* Heusler SnMnRh2: GGA-PBEsol mean current spin polarization ⟨P⟩ (e-ph scattering only) 50 %, maximum spin polarization of the phonon-limited current over all directions 50 %, magnitude of the average transport spin polarization (electron–phonon scattering only) 50 %, electron-phonon resistivity at 300 K along the direction of highest conductivity 14.16 uOhm cm
* Cd4B6O13 (I-43m): r²SCAN magnetic moment 0.0 μ_B/atom
* tetragonal GaFeAg2S4 (I-4): r²SCAN+rVV10 mass density 4.63 g/cc, decomposition energy ΔEd (compound minus competing phases) 33 meV per atom, E_coh 3.82 eV per atom
* tetragonal SnZnCu2S4 (I-4): r²SCAN, averaged at 300 K average hole effective mass 0.85 m₀